DFT results

Crystal, Space group, Case, Functional, Remark, Result, measured
tetragonal Tl2SbBi, P4/mmm, -, DFT (LDA), -, volume 28.7 Å³ per atom, -
tetragonal MgAl2ZrO6, P4/mmm, -, MACE-MPA-0 (machine-learned potential), without LO-TO splitting, highest zone-center phonon 831 cm⁻¹, -
monoclinic TiNbO4, P21/c, -, DFT-PBE, -, mean distance from the Ti site to its 6 nearest neighbours 2.035 Å, -
wurtzite AlN, P63mc, -, GW (G₀W₀@PBE), -, computed band gap 5.62 eV, "band gap 6.1 eV (wurtzite, 0 K)"
rhombohedral Ga4P3Sb, R3m, using the In4P3Sb cell parameters, DFT-PBEsol, without LO-TO splitting, highest zone-center phonon 275 cm⁻¹, -
cubic Sn5Si3, P-43m, -, DFT (LDA), -, Vickers hardness (empirical estimate) 5.865 GPa; longitudinal speed of sound in a polycrystal 4.683 km/s; transverse speed of sound in a polycrystal 2.755 km/s; elastic Debye temperature 301.2 K, -
rhombohedral Ru4GeSi3, R3, under uniaxial strain of -2.4% in the [0001] direction, DFT-r2SCAN, -, volume 13.2 Å³ per atom, -
CoBrCl, -, "sheet, +1% equibiaxial in-plane strain", HSEsol, -, magnetic moment 1.00 μB per atom, -
HfSSe, P3m1, +2% uniaxial strain along [11-20], rVV10, without LO-TO splitting, highest zone-center phonon 286 cm⁻¹, -
WTi2ReS8, P-6m2, +1.6% biaxial strain in the (0001) plane, PBE+D3(BJ), -, volume 18.2 Å³ per atom, -
elpasolite Cs2NaInCl6, -, "(001) biaxial strain, ε∥ = +1.6%, ε⊥ = 0", DFT-PBE, doubtful, hole mass (harmonic mean over directions) 1.740 m_e, -
tetragonal In2GaAlSb4, P-4m2, -, DFT-PBE, -, density 5.081 g/cm³; mean distance to the nearest neighbour 2.753 Å; lattice constant a 4.545 Å; lattice constant c 12.87 Å; mean distance from the Sb site to its 4 nearest neighbours 2.786 Å, -
Ga6NP2As3, P3m1, -, DFT-PBEsol, -, volume 19.9 Å³ per atom, -
monoclinic ZnY6SiN8, Pm, -, WC, -, computed smallest direct gap 1.167 eV, -
cubic perovskite CaNbO3, Pm-3m, -, DFT (LDA), doubtful, density of states within about 0.2 eV of the Fermi level 0.235 states/eV per atom, -
Ca2ZrHfO6, R3m, -, DFT-PBE, -, electron effective mass 0.48 electron masses, -
monoclinic HfS3, P21/m, biaxially strained by +1.5% in the (001) plane, DFT (LDA), -, volume 19.5 Å³ per atom, -
ZrGeSiO6, P2, -, DFT-PBE, -, volume 18.7 Å³ per atom, -
IrPtSi4, P4/mmm, +1.5% shear strain between [100] and [001], DFT-PBE, -, density of states within about 0.2 eV of the Fermi level 0.203 states/eV per atom; energy relative to the unstrained cell 0.453 meV/atom; shear stress 0.763 GPa, -
Ga7AlN2P6, R3m, -, DFT-PBE, -, volume 18.4 Å³ per atom, -
tetragonal Cr2HF, P-4m2, -, DFT-PBEsol, not the ground state, magnetic moment 1.37 μB per atom, -
TaMoTe4, -, "sheet, +2% biaxial strain in its plane", DFT-PBE, -, work function 5.02 eV, -
rhombohedral GaAl6P7, R3m, under uniaxial strain of +2% in the [1-100] direction, MACE-MPA-0+D3(BJ) (machine-learned potential), -, "energy relative to the unstrained cell 2.980 meV/atom; uniaxial stress, positive in tension 2.400 GPa", -
Cs2Au4CdS4, Ibam, -, PBE+D3, -, hole mass (harmonic mean over directions) 2.460 m_e, -